DFT results

hafnium zirconium nitride (HfZr2N4) (I-42d) was studied in DD-r²SCANH with spin-orbit coupling, where its DD-r²SCANH E_g(min. direct) − E_g(fundamental) equals 0.00 eV.

wolframite InTaO4 was studied in DD-r²SCANH with spin-orbit coupling, where its DD-r²SCANH E_g(min. direct) − E_g(fundamental) equals 0.18 eV.